Crystal; System; Theory; Remark; Result
am-InGaZnO4; "Ga atom (bonded to 4 O; 3.37 Å from the defect) at an O vacancy holding one H (charge +1; as H on metal; the missing O was bonded to 1 In, 2 Ga and 1 Zn; nearest metals Zn at 2.0 Å, Ga at 2.2 Å, In at 2.3 Å, Zn at 3.3 Å and Ga at 3.4 Å)"; HSE06 on r2SCAN geometries; "such values missed their lab check; a learned potential made the glass; includes a lasting rearrangement of the glass"; ⁷¹Ga quadrupole coupling constant (C_Q) 23.0 MHz
am-Ga2O3; "Ga atom (bonded to 4 O; to 5 O without the defect; 2.38 Å from the defect) at an O vacancy holding two H (charge +2; as one H on metal and a hydroxyl; the missing O was bonded to 3 Ga; nearest metals Ga at 1.8 Å, Ga at 1.9 Å, Ga at 2.4 Å, Ga at 3.1 Å and Ga at 3.5 Å)"; HSE06 on r2SCAN geometries; "such values missed their lab check; a learned potential made the glass"; ⁷¹Ga quadrupole coupling constant (C_Q) 55.0 MHz
amorphous In-Ga-Zn-O (In:Ga:Zn = 2:1:1); "Ga atom (bonded to 4 O; 3.25 Å from the defect) at an O vacancy holding one H (charge -1; as H on metal; the missing O was bonded to 1 Ga and 2 Zn; nearest metals Zn at 1.6 Å, Ga at 1.6 Å, Zn at 2.2 Å, Zn at 2.6 Å and In at 3.3 Å)"; r2SCAN meta-GGA; "such values missed their lab check; a learned potential made the glass; the structure isn't a minimum in HSE06; it may ionize in a larger cell; metals trap two of the electrons, and in HSE06 such forms are almost never as stable as charge +1; the sign means little, as η is near 1"; "⁷¹Ga quadrupole coupling constant (C_Q) 9.8 MHz; η (EFG) 0.92"
amorphous gallium zinc oxide with an atomic Ga:Zn ratio of 1:5; "Ga atom (bonded to 4 O; 3.86 Å from the defect) at an O vacancy holding two H (charge +2; as one H on metal and a hydroxyl; the missing O was bonded to 4 Zn; nearest metals Zn at 2.1 Å, Zn at 2.2 Å, Zn at 2.3 Å, Zn at 2.8 Å and Zn at 3.7 Å)"; HSE06 on r2SCAN geometries; "such values missed their lab check; a learned potential made the glass"; ⁷¹Ga quadrupole coupling constant (C_Q) -17.1 MHz
amorphous In-Ga-Zn-O (In:Ga:Zn = 1:1:2); "Ga atom (bonded to 4 O; 3.69 Å from the defect) at an O vacancy (charge 0; the missing O was bonded to 2 Ga and 1 Zn; nearest metals Ga at 1.5 Å, Ga at 1.8 Å, Ga at 3.2 Å, Zn at 3.3 Å and Zn at 3.4 Å)"; LAK on r2SCAN geometries; "such values missed their lab check; a learned potential made the glass; includes a lasting rearrangement of the glass"; ⁷¹Ga quadrupole coupling constant (C_Q) 12.2 MHz
amorphous In-Ga-Zn-O (In:Ga:Zn = 1:4:1); "Ga atom (bonded to 5 O; 2.70 Å from the defect) at an O vacancy holding two H (charge +2; as one H on metal and a hydroxyl; the missing O was bonded to 1 In and 2 Ga; nearest metals Ga at 1.6 Å, Ga at 2.0 Å, In at 2.6 Å, Ga at 3.2 Å and Ga at 3.3 Å)"; LAK on r2SCAN geometries; "such values missed their lab check; a learned potential made the glass"; ⁷¹Ga quadrupole coupling constant (C_Q) -24.5 MHz
amorphous indium gallium oxide with an atomic In:Ga ratio of 1:2; "Ga atom (bonded to 4 O; to 5 O without the defect; 3.72 Å from the defect) at an O vacancy (charge 0; the missing O was bonded to 2 In and 2 Ga; nearest metals Ga at 1.8 Å, In at 1.8 Å, Ga at 2.2 Å, In at 2.8 Å and Ga at 3.5 Å)"; HSE06 on r2SCAN geometries; "such values missed their lab check; a learned potential made the glass; includes a lasting rearrangement of the glass"; ⁷¹Ga quadrupole coupling constant (C_Q) 17.4 MHz
amorphous gallium zinc oxide with an atomic Ga:Zn ratio of 2:1; "Ga atom (bonded to 4 O; to 5 O without the defect; 3.48 Å from the defect) at an O vacancy (charge +2; the missing O was bonded to 3 Ga; nearest metals Ga at 2.4 Å, Ga at 2.5 Å, Ga at 2.6 Å, Ga at 2.8 Å and Zn at 3.0 Å)"; HSE06 on r2SCAN geometries; "such values missed their lab check; a learned potential made the glass; includes a lasting rearrangement of the glass"; ⁷¹Ga quadrupole coupling constant (C_Q) 20.0 MHz
amorphous In-Ga-Zn oxide (In:Ga:Zn = 2:2:1); Ga atom (bonded to 4 O at 1.82 to 1.88 Å) (the lower in coupling of 2 such), defect-free, quenched sample 8; HSE06 on r2SCAN geometries; "such values missed their lab check; a learned potential made the glass"; ⁷¹Ga quadrupole coupling constant (C_Q) 14.7 MHz
amorphous In-Ga-Zn-O (In:Ga:Zn = 1:3:2); "Ga atom (bonded to 4 O; 3.87 Å from the defect) at an O vacancy (charge 0; the missing O was bonded to 1 In, 1 Ga and 1 Zn; nearest metals Zn at 1.7 Å, In at 2.0 Å, Ga at 2.6 Å, Zn at 3.2 Å and Ga at 3.6 Å)"; r2SCAN meta-GGA; "such values missed their lab check; a learned potential made the glass; the sign means little, as η is near 1"; "⁷¹Ga quadrupole coupling constant (C_Q) -8.9 MHz; η (EFG) 0.99"
amorphous In-Ga-Zn-O (In:Ga:Zn = 3:1:1); "Ga atom (bonded to 4 O; to 5 O without the defect; 2.01 Å from the defect) at an O vacancy (charge +2; the missing O was bonded to 1 In and 2 Ga; nearest metals Ga at 2.0 Å, In at 2.1 Å, Ga at 2.3 Å, Zn at 2.7 Å and In at 3.4 Å)"; r2SCAN meta-GGA; "such values missed their lab check; a learned potential made the glass"; "⁷¹Ga quadrupole coupling constant (C_Q) 27.8 MHz; η (EFG) 0.65"
amorphous gallium zinc oxide with an atomic Ga:Zn ratio of 5:1; "Ga atom (bonded to 5 O; to 4 O without the defect; 3.99 Å from the defect) at an O vacancy holding one H (charge +1; as H on metal; the missing O was bonded to 3 Ga; nearest metals Ga at 1.7 Å, Ga at 1.8 Å, Ga at 2.2 Å, Ga at 3.5 Å and Ga at 3.5 Å)"; r2SCAN meta-GGA; "such values missed their lab check; a learned potential made the glass; the sign means little, as η is near 1"; "⁷¹Ga quadrupole coupling constant (C_Q) -15.0 MHz; η (EFG) 0.96"
amorphous indium gallium oxide with an atomic In:Ga ratio of 2:1; "Ga atom (bonded to 4 O; 1.93 Å from the defect) at an O vacancy (charge 0; the missing O was bonded to 2 In and 1 Ga; nearest metals In at 1.5 Å, In at 1.8 Å, Ga at 1.9 Å, Ga at 3.5 Å and In at 3.6 Å)"; r2SCAN meta-GGA; "such values missed their lab check; a learned potential made the glass"; "⁷¹Ga quadrupole coupling constant (C_Q) 22.7 MHz; η (EFG) 0.75"
amorphous In-Ga-Zn-O (In:Ga:Zn = 1:1:4); "Ga atom (bonded to 5 O; 3.67 Å from the defect) at an O vacancy holding one H (charge +1; as H on metal; the missing O was bonded to 1 In and 3 Zn; nearest metals Zn at 1.9 Å, Zn at 1.9 Å, Zn at 1.9 Å, In at 2.4 Å and Zn at 3.4 Å)"; LAK on r2SCAN geometries; "such values missed their lab check; a learned potential made the glass"; ⁷¹Ga quadrupole coupling constant (C_Q) -12.9 MHz
amorphous indium gallium oxide with an atomic In:Ga ratio of 1:5; Ga atom (bonded to 4 O at 1.80 to 1.94 Å), sample 2, generated by quenching, no defect introduced; HSE06 on r2SCAN geometries; "such values missed their lab check; a learned potential made the glass"; ⁷¹Ga quadrupole coupling constant (C_Q) -23.5 MHz
amorphous In-Ga-Zn-O (In:Ga:Zn = 3:1:2); "Ga atom (bonded to 4 O; to 5 O without the defect; 2.28 Å from the defect) at an O vacancy holding one H (charge +1; as H on metal; the missing O was bonded to 2 In, 1 Ga and 1 Zn; nearest metals In at 2.0 Å, In at 2.2 Å, Ga at 2.3 Å, Zn at 2.9 Å and Ga at 3.3 Å)"; LAK on r2SCAN geometries; "such values missed their lab check; a learned potential made the glass"; ⁷¹Ga quadrupole coupling constant (C_Q) 12.8 MHz
amorphous Ga-Zn oxide (Ga:Zn = 1:2); "Ga atom (bonded to 4 O; 3.41 Å from the defect) at interstitial H (charge -1; as H on metal; nearest metals Zn at 1.6 Å, Zn at 1.8 Å, Zn at 2.8 Å, Zn at 3.2 Å and Ga at 3.3 Å)"; LAK on r2SCAN geometries; "such values missed their lab check; a learned potential made the glass; usually not the lowest form at this charge; includes a lasting rearrangement of the glass"; ⁷¹Ga quadrupole coupling constant (C_Q) -9.6 MHz
amorphous In-Ga oxide (In:Ga = 1:1); Ga atom (bonded to 4 O at 1.84 to 1.90 Å) (the higher in coupling of 2 such), defect-free, quenched sample 1; HSE06 on r2SCAN geometries; "such values missed their lab check; a learned potential made the glass"; ⁷¹Ga quadrupole coupling constant (C_Q) -8.5 MHz
amorphous In-Ga-Zn-O (In:Ga:Zn = 1:2:1); Ga atom (bonded to 4 O at 1.81 to 1.89 Å) (the 3rd highest in coupling of 3 such), sample 4, generated by quenching, no defect introduced; r2SCAN with semicore states; "such values missed their lab check; a learned potential made the glass"; ⁷¹Ga quadrupole coupling constant (C_Q) -16.1 MHz
amorphous In-Ga-Zn-O (In:Ga:Zn = 2:1:3); "Ga atom (bonded to 4 O; 2.01 Å from the defect) at an O vacancy (charge 0; the missing O was bonded to 1 In, 1 Ga and 2 Zn; nearest metals Zn at 1.7 Å, In at 1.7 Å, Ga at 2.0 Å, Zn at 2.4 Å and Zn at 3.5 Å)"; HSE06 on r2SCAN geometries; "such values missed their lab check; a learned potential made the glass; it may ionize in a larger cell; includes a lasting rearrangement of the glass"; ⁷¹Ga quadrupole coupling constant (C_Q) 19.0 MHz
amorphous In-Ga-Zn oxide (In:Ga:Zn = 1:3:6); "Ga atom (bonded to 4 O; 3.55 Å from the defect) at an O vacancy holding one H (charge -1; as H on metal; the missing O was bonded to 1 In, 1 Ga and 2 Zn; nearest metals Ga at 1.9 Å, Zn at 2.0 Å, Zn at 2.3 Å, In at 2.9 Å and Zn at 3.5 Å)"; HSE06 on r2SCAN geometries; "such values missed their lab check; a learned potential made the glass; it may ionize in a larger cell; metals trap two of the electrons, and in HSE06 such forms are almost never as stable as charge +1"; ⁷¹Ga quadrupole coupling constant (C_Q) 24.8 MHz